{"compound": "H⁻ production by DEA to gas-phase SbH2(NCO) with SbH(NCO) as the neutral fragment", "method": "B2GP-PLYP-D3(BJ)//ωB97X-D3(BJ)", "remark": "not checked against measurements", "thermochemical reaction threshold ΔE(0 K) [eV]": 2.11}
{"compound": "deprotonation of aqueous [Bi(C2H3N3)(H2O)7]³⁺ to give [Bi(C2H3N3)(OH)(H2O)6]²⁺ and H⁺", "system": "ligand, in any protonation state: 1,2,4-triazole", "method": "PBE0-D3(BJ)/SMD//B3LYP-D4 with 12 explicit outer waters", "remark": "the same calculation in ωB97M-V/SMD missed its lab check; the method's mean absolute error on like measurements is 2.2 log units", "acidity constant pK_a at 25 °C": -0.2}
{"compound": "single gas-phase pair of neutral Be and Pt atoms", "system": "lowest state identified, atoms colliding head-on, vs. initial relative kinetic energy", "method": "scalar-relativistic ωB97M-V", "remark": "not checked against measurements", "closest-approach distance at 300 eV [angstrom]": 0.588, "closest-approach distance at 1000 eV [angstrom]": 0.3937, "closest-approach distance at 3000 eV [angstrom]": 0.2522}
{"compound": "Te-substituted Pca2₁ HfO2, 3.12% of cation sites", "system": "zero external stress, single Hf31TeO64 SQS cell, concerted ferroelectric switching by O migration across the cation layers via Pbcm", "method": "PBEsol", "remark": "the same calculation in r2SCAN+rVV10 missed its lab check; real films switch at far lower fields", "Ec,int from the path's maximum slope, forward direction [MV/cm]": 18.7, "Ec,int from the path's maximum slope, backward direction [MV/cm]": 18.0}
{"compound": "CH3F_ad → CH3_ad + F_ad on RhSi(011) (MnP-type, Si-terminated, axes b < a < c)", "method": "harmonic transition-state theory on rev-vdW-DF2", "remark": "this method missed its lab check on barriers; a structure isn't fully relaxed", "log10 of the forward rate coefficient in s⁻¹ at 200 °C": 8.0, "log10 of the forward rate coefficient in s⁻¹ at 300 °C": 8.8, "log10 of the forward rate coefficient in s⁻¹ at 400 °C": 9.4, "lg(k_rev/s⁻¹) at 300 °C, site-normalised, unit coverages": -13.2, "log10 of the fraction of gas-phase collisions with the surface that lead to reaction at 300 °C": -3.3}
{"compound": "the gas-phase dissociation SnF2I → SnF2 + I", "method": "PBE0-D3(BJ)//ωB97X-D3(BJ)", "remark": "not checked against measurements", "bond cleavage energy at 0 K [eV]": 0.67}
{"compound": "amorphous HfO2 with 6.7 OH per nm²", "system": "O atom (bonded to H and C; donating an H bond to O) of intact adsorbed acetic acid, coverage 0.84 per nm²", "method": "PBEsol ΔSCF on r²SCAN+rVV10 geometries", "remark": "not checked against measurements; one small patch, and a learned potential made the glass", "binding-energy shift ΔEb of the O 1s photoemission peak, taking O attached to both H and C in gas-phase AcOH as zero [eV]": -1.98}
{"compound": "an isolated pair of neutral Si and Tc atoms", "system": "lowest electronic state found, classical scattering by the repulsive part of the potential, by centre-of-mass energy", "method": "scalar-relativistic r²SCAN", "remark": "not checked against measurements", "momentum-transfer cross section at 100 eV [Å²]": 3.67, "momentum-transfer cross section at 300 eV [Å²]": 2.24, "momentum-transfer cross section at 1000 eV [Å²]": 1.11, "momentum-transfer cross section at 3000 eV [Å²]": 0.532}
{"compound": "GaAs(110) passivated with OH on Ga and H on As, one on each top-layer atom", "system": "reaction O-H* + Hf(NMe2)4 → O-Hf(NMe2)3* + HNMe2 (first ligand exchange), 1.35 nm² supercell", "method": "ωB97M-V//r²SCAN+rVV10", "remark": "r2SCAN+rVV10 missed its lab check on barriers; a barrierless path may exist; a lower path may exist", "activation energy with respect to the adsorbed reactant [eV]": 0.05, "apparent activation energy (TS relative to the separated reactants) [eV]": -1.17, "barrier for the back reaction of the adsorbed products [eV]": 0.96, "energetic span of the reaction path, desorption included (largest rise from any state to a later one) [eV]": 0.72}
{"compound": "CH3CO(a) → CH2CO(a) + H(a) on the Ni(111) facet", "method": "harmonic transition-state theory on optB88-vdW//rev-vdW-DF2", "remark": "the same calculation in rev-vdW-DF2 missed its lab check on barriers", "log10 of the forward rate coefficient in s⁻¹ at 200 °C": 4.3, "log10 of the forward rate coefficient in s⁻¹ at 300 °C": 5.8, "log10 of the forward rate coefficient in s⁻¹ at 400 °C": 6.8, "lg(k_rev/s⁻¹) at 300 °C, site-normalised, unit coverages": 8.0}
{"compound": "aqueous [ReO3Cl(H2O)2] complex", "system": "octahedral, S = 0", "method": "ωB97M-V/SMD//B3LYP-D4 with 12 explicit outer waters", "total outer-water charge (IAO) [e]": 0.26}
{"compound": "single Br-for-Al substitution in the surface plane of NiAl(110) with mixed Al/Ni termination", "system": "structural relaxation displaces bromine from the site", "method": "RPBE on rescaled rev-vdW-DF2 geometries", "remark": "the same calculation in rev-vdW-DF2 missed its lab check on pure metals; metastable, as the impurity lies lower away from the site", "substitution energy of Br for Al (Br referenced to gas-phase HBr minus ½ H2, Al to solid Al) [eV]": 1.04, "E_segr from a like site at 4.2 Å depth to this site (negative if exothermic) [eV]": -3.73}
{"compound": "polar o-HfO2 with 6.25% of the cations replaced by Sc and 1.56% of the O sites left vacant as compensation", "system": "single-domain (111) epitaxial film at +3% in-plane biaxial strain, single Hf30Sc2O63 SQS, 1 ∥ long axis, 3 ∥ polarization defined relative to the fluorite phase", "method": "r²SCAN+rVV10", "remark": "not checked against measurements; functionals disagree widely", "d33,f along the film normal [pm/V]": 1.66}
{"compound": "gaseous AuCl(PH3)", "system": "name: chloro(phosphine)gold", "method": "ωB97X-D3(BJ)", "Hirshfeld charge of the gold atom [e]": 0.15, "Hirshfeld charge of the chlorine atom [e]": -0.39, "Hirshfeld fragment charge q(phosphine) [e]": 0.24}
{"compound": "one Li atom on free-standing graphene with a four-atom hole (one C and its three neighbours)", "method": "rev-vdW-DF2 on r²SCAN+rVV10 geometries", "remark": "not checked against measurements; leaving the opening costs more", "barrier to cross the sheet from its landing position [eV]": 0.11}
{"compound": "the aqueous equilibrium [In(HSO4)(H2O)5]²⁺ ⇌ [In(SO4)(H2O)5]⁺ + H⁺", "system": "ligand, in any protonation state: sulfate", "method": "r²SCAN-D4/SMD//B3LYP-D4 with no outer waters and a literature proton hydration energy", "remark": "the same calculation in ωB97M-V/SMD missed its lab check; the method's mean absolute error on like measurements is 4.0 log units", "acidity constant pK_a at 25 °C": -7.9}
{"compound": "tetragonal (P42/nmc) phase of ZrO2 doped with Sb on 6.25% of cation sites, with 1.56% of the O sites vacant for charge compensation", "system": "zero pressure, one Zr30Sb2O63 SQS", "method": "r2SCAN", "remark": "not checked against measurements; the tetragonal cell is distorted, and is tetragonal only on average", "mean optical dielectric constant": 5.14}
{"compound": "gas-phase dissociation WCl5(NHMe)⁻ → WCl4(NHMe) + Cl⁻", "method": "ωB97M-V//ωB97X-D3(BJ)", "remark": "not checked against measurements; far from the other functionals", "reaction energy for dissociation at 0 K [eV]": 2.18}
{"compound": "SbBr2⁺ formation from gas-phase SbClBr2 (e⁻ + SbClBr2 → SbBr2⁺ + Cl + 2e⁻)", "method": "r²SCAN-D4//ωB97X-D3(BJ)", "remark": "not checked against measurements", "thermochemical reaction threshold ΔE(0 K) [eV]": 11.41}
{"compound": "gas-phase dissociation InHMe2 → InHMe + CH3", "method": "CCSD(T)//ωB97X-D3(BJ)", "remark": "not checked against measurements", "bond cleavage energy at 0 K [eV]": 2.73}
{"compound": "individual In atom on a free-standing 1H-MoSe2 membrane with a hole of one Mo atom and the six Se atoms bonded to it", "method": "r²SCAN+rVV10", "remark": "this method missed its lab check; the empty opening is metastable", "binding energy at the global-minimum site with respect to the free atom, positive if bound [eV]": 5.71, "lowest-energy-site energy with respect to bulk indium [eV]": -3.07, "energy change from an adatom on the pristine sheet to the most stable site [eV]": -4.50}
{"compound": "Sn in place of one Ir atom 2.2 Å below the Ir(111) surface", "method": "RPBE on rescaled rev-vdW-DF2 geometries", "remark": "the same calculation in rev-vdW-DF2 missed its lab check on pure metals", "ΔE_sub for host + α-Sn(s) → Sn-substituted host + Ir(s) [eV]": 0.54, "E_segr from a like site at 4.4 Å depth to this site (negative if exothermic) [eV]": -0.30}
{"compound": "gaseous Os(CO)3", "method": "PBE0-D3(BJ)", "molecular dipole moment [D]": 2.67, "E(HOMO) [eV]": -6.71, "calculated HOMO-LUMO energy gap [eV]": 3.27, "E_ZPVE [kJ/mol]": 66.4, "absolute entropy at 298 K (standard state) [J/(mol K)]": 367, "harmonic wavenumber of the strongest infrared band [cm^-1]": 2064}
{"compound": "α-quartz SiO2", "space_group": "P3221", "system": "interstitial Si, charge +3, spin 1/2, about C1 symmetry, nucleus: Si with 4 O at 1.58 to 1.79 Å, part of the defect, 3.64 Å from the atom with the most spin", "method": "HSE06", "remark": "this charge is never the stable one; the isotropic part lacks core polarization", "isotropic HFCC of ²⁹Si [MHz]": -8.74, "anisotropic ²⁹Si hyperfine constant b (A∥ = a + 2b) [MHz]": -1.16}
{"compound": "Mg5 Tl2", "space_group": "Ibam", "system": "crystal structure from r2SCAN, cell edges c, a, b in order of increasing length", "method": "LAK", "(ρ₀λ)_a, constant mean free path [×10⁻¹⁶ Ω m²]": 16.5, "ρ₀λ product along b (constant mean free path approximation) [×10⁻¹⁶ Ω m²]": 15.0, "ρλ along the c axis at constant λ [×10⁻¹⁶ Ω m²]": 15.9, "resistivity times electron mean free path (same λ for all states, from the directional mean of the conductivity) [×10⁻¹⁶ Ω m²]": 15.8}
{"compound": "reversible dissociation of C3H4N2(aq) to C3H3N2⁻(aq) and H⁺(aq)", "system": "ligand, in any protonation state: imidazole", "method": "ωB97M-V/SMD//B3LYP-D4 with 12 explicit outer waters", "remark": "the method's mean absolute error on like measurements is 1.1 log units", "acidity constant pK_a at 25 °C": 15.5, "ΔG°_rxn(25 °C) [kJ/mol]": 88.7}
{"compound": "gaseous BeBr2", "system": "name: beryllium dibromide", "method": "B2GP-PLYP-D3(BJ)//ωB97X-D3(BJ)", "remark": "not checked against measurements", "IP_vert [eV]": 11.02, "ionization energy (adiabatic) [eV]": 11.05, "adiabatic electron affinity [eV]": 0.44, "vertical detachment energy (VDE) of the anion [eV]": 1.48}
{"compound": "gaseous PCl5", "system": "name: phosphorus pentachloride", "method": "ωB97M-V//ωB97X-D3(BJ)", "contribution of chlorine 3p atomic orbitals to the molecular orbital holding the excess electron in the relaxed anion [%]": 60, "contribution of phosphorus 3s atomic orbitals to the molecular orbital holding the excess electron in the relaxed anion [%]": 25, "contribution of phosphorus 3p atomic orbitals to the molecular orbital holding the excess electron in the relaxed anion [%]": 11, "rms radius of the added electron's orbital at the anion equilibrium geometry [angstrom]": 2.2}
{"compound": "amorphous In-Zn mixed oxide with a molar In-to-Zn ratio of 1:1", "system": "O atom (bonded to 2 In and 2 Zn; 3.74 Å from the defect) at an O vacancy (charge +2; the missing O was bonded to 4 In; nearest metals In at 1.8 Å, In at 2.3 Å, In at 2.7 Å, In at 2.7 Å and In at 3.4 Å)", "method": "HSE06 on r²SCAN geometries", "remark": "such values missed their lab check; a learned potential made the glass; the structure isn't a minimum in HSE06; includes a lasting rearrangement of the glass; the sign means little, as η is near 1", "¹⁷O C_Q [MHz]": 4.04}
{"compound": "N dangling bond bonded to three Ga, close to the interface of SiO2 on polar GaN faces", "system": "0.8 Å into the GaN from interface 2, the N face, (000-1), of GaN against SiO2, total charge 0, reaction: N• + H2 → N-H + H", "method": "r2SCAN", "remark": "one path at one site in one model; not checked against measurements", "relative energy of the initial state (zero: separated neutral dangling bond and H2 gas molecule) [eV]": -0.03, "FS energy referenced to the separated reactants, neutral dangling bond and gas-phase H2 [eV]": -0.34, "reaction energy from isolated reactants to isolated products [eV]": -0.27}
{"compound": "L12 Al3Sc Σ5 (210)[001] STGB containing Cl substituted for Al", "system": "0.89 solutes per nm² of boundary", "method": "r2SCAN", "remark": "not checked against measurements", "segregation energy relative to the equivalent site in bulk Al3Sc (negative if bound), most stable site [eV]": -1.52}
{"compound": "Li1 Pd2 Sn1", "space_group": "Fm-3m", "system": "r2SCAN-relaxed structure", "method": "r²SCAN + Boltzmann transport with a constant mean free path", "remark": "not checked against measurements; the lattice has imaginary phonons at 295 K in one or more functionals", "three-axis-averaged transverse orbital Δρ/ρ(0) at Bℓ = 100 T nm (ℓ the mean free path) [%]": 0.79, "three-axis-averaged transverse orbital Δρ/ρ(0) at Bℓ = 1000 T nm (ℓ the mean free path) [%]": 21, "orbital Δρ∥/ρ0 averaged over three axes at Bℓ = 100 T·nm [%]": 0.13, "orbital Δρ∥/ρ0 averaged over three axes at Bℓ = 1000 T·nm [%]": 4.3}